First-principles data

GGA-PBEsol run on Mg1 Sr4 Zn3 [Pmm2], substitutional zirconium impurity at the strontium site (next to 7 Zn), 1 in 16 finished: ΔE_sub = 1.22 eV
r2SCAN+rVV10 run on Ag2 Rb2 Se1 Te1 [P-6m2], substitutional platinum impurity at the silver site (next to 3 Te), 1 in 8 finished: ΔE_sub = 0.52 eV
HSE run on mercury monoxide [P3221], substitutional iridium impurity at the mercury site, 1 in 12 (remark: doubtful: it includes the strain energy of another functional's geometry) finished: ΔE_sub = 1.96 eV
AM05 run on ScTaRuIr [F-43m], Zr substituting for Ta, 1 in 8 (remark: doubtful: it includes the strain energy of another functional's geometry) finished: ΔE_sub = -0.85 eV
DFT-LDA run on In3GaAs4 [Pm], Sn substituting for As (site 4 of 4), 1 in 16 (remark: doubtful: it includes the strain energy of another functional's geometry) finished: ΔE_sub = 1.27 eV
HSE run on Nb2Mn3Pt [R-3m], Au substituting for Pt, 1 in 4 (remark: doubtful: it includes the strain energy of another functional's geometry) finished: ΔE_sub = 1.57 eV
r²SCAN run on Re1 S4 Ta1 [P-1], substitutional chlorine impurity at the sulfur site (site 3 of 4), 1 in 24 (remark: doubtful: it includes the strain energy of another functional's geometry) finished: ΔE_sub = -0.44 eV
r2SCAN+SOC run on Ca2 Ge3 Pt1 [P6/mmm], substitutional sodium impurity at the calcium site (next to 8 Ge and 4 Pt), 1 in 8 (remark: doubtful: it includes the strain energy of another functional's geometry) finished: ΔE_sub = 1.67 eV
vdW-DF run on Ga7 In1 Sb8 [Cm], substitutional bismuth impurity at the antimony site (site 8 of 8), 1 in 24 (remark: doubtful: it includes the strain energy of another functional's geometry) finished: ΔE_sub = 0.29 eV
GGA-PBEsol run on Hg2Mo2O7 [P2/c], Nb substituting for Mo, 1 in 8 (remark: doubtful: this method may have relaxed the cell to another structure than the given one) finished: ΔE_sub = -0.47 eV
MACE-MPA-0 (machine-learned potential) run on Al2 In1 N4 Sc1 [Pmm2], substitutional lead impurity at the aluminum site (site 1 of 2), 1 in 8 finished: ΔE_sub = 5.84 eV
GGA-PBEsol run on titanium [Fm-3m], manganese substitutional, 1 in 27 finished: ΔE_sub = 0.40 eV
r2SCAN+D4 run on CsMg2Zn2As3 [P-4m2], Ba substituting for Cs, 1 in 4 finished: ΔE_sub = -0.20 eV
r²SCAN run on Bi1 F6 Ru1 [R-3], substitutional titanium impurity at the ruthenium site, 1 in 4 finished: ΔE_sub = -7.28 eV
optB86b-vdW run on Al1 Cu2 Se4 Tl1 [I-4], substitutional zinc impurity at the aluminum site, 1 in 4 (remark: doubtful: it includes the strain energy of another functional's geometry) finished: ΔE_sub = 0.90 eV
GGA-PBEsol run on Ag1 La2 Sr1 [P4mm], substitutional barium impurity at the strontium site, 1 in 8 finished: ΔE_sub = 0.09 eV
r²SCAN run on Heusler TiCo2Al [Fm-3m], Sr substituting for Ti, 1 in 8 finished: ΔE_sub = 5.53 eV
GGA-PBEsol run on Fe1 Ni12 Pt3 [Fmmm], substitutional manganese impurity at the nickel site (next to 8 Ni and 4 Pt), 1 in 24 finished: ΔE_sub = -0.31 eV
r²SCAN run on Al3 Ru2 [I4/mmm], substitutional nickel impurity at the aluminum site (next to 9 Al and 5 Ru), 1 in 27 finished: ΔE_sub = 1.79 eV
GGA-PBEsol run on tungsten digermanide [I4/mmm], substitutional chromium impurity at the germanium site, 1 in 18 finished: ΔE_sub = 1.39 eV
r²SCAN run on IrO2 [Pa-3], Ge substituting for O, 1 in 32 (remark: doubtful) finished: ΔE_sub = 3.94 eV
MACE-MPA-0 (machine-learned potential) run on As4 Au1 Ba2 Cu3 [C222], substitutional zinc impurity at the arsenic site (site 1 of 3), 1 in 12 finished: ΔE_sub = 0.42 eV
PET-OMat-S (machine-learned potential) run on Bi1 Ga3 [P63/mmc], substitutional antimony impurity at the bismuth site, 1 in 6 finished: ΔE_sub = -0.15 eV
GGA-PBEsol run on VRh [P4/mmm], Ru substituting for V, 1 in 16 finished: ΔE_sub = 0.23 eV
HSE run on F6 In1 Sb1 [C2/m], substitutional lead impurity at the indium site, 1 in 4 (remark: doubtful: it includes the strain energy of another functional's geometry) finished: ΔE_sub = 2.45 eV
PET-OMAD-S (machine-learned potential) run on Nb1 Pd2 Pt5 [I4/mmm], substitutional molybdenum impurity at the niobium site, 1 in 5 finished: ΔE_sub = 1.74 eV
MACE-MPA-0 (machine-learned potential) run on Cs2ZrBr5I [I4mm], Rb substituting for Cs, 1 in 8 finished: ΔE_sub = 0.25 eV
BLYP+D3 run on barium zinc diphosphate [P-1], substitutional rubidium impurity at the barium site, 1 in 4 (remark: doubtful: it includes the strain energy of another functional's geometry) finished: ΔE_sub = 5.01 eV
r²SCAN run on Hf5In2 [P-1], Pb substituting for In, 1 in 8 finished: ΔE_sub = 0.36 eV
r2SCAN+rVV10 run on Y3Zr2N4 [P-3m1], Nb substituting for Zr, 1 in 8 finished: ΔE_sub = 1.62 eV
GGA-PBEsol run on Pd3 Pt2 Y1 [C2/m], substitutional zinc impurity at the platinum site (next to 6 Pd and 6 Pt), 1 in 12 finished: ΔE_sub = -0.38 eV
GGA-PBEsol run on Pd3 Se2 [Cmcm], substitutional sulfur impurity at the selenium site (8-fold site), 1 in 12 finished: ΔE_sub = 0.22 eV